First-principles data

## NiSc on amorphous HfSiO4
r²SCAN with HSE06 band edges results
remark: a learned potential made the glass; doubtful
ΦBp: 5.03 eV

## CoHf on amorphous HfO2
r²SCAN with HSE06 band edges results
remark: a learned potential made the glass; doubtful
ΦBp: 4.21 eV

## amorphous P0.5Si0.5O1.64N0.41/GaN
r²SCAN with hybrid band edges results
remark: a learned potential made the glass
hole injection barrier: 0.620 eV

## Hf3W on amorphous ZrO2
r²SCAN with HSE06 band edges results
remark: a learned potential made the glass; doubtful
ΦBp: 4.17 eV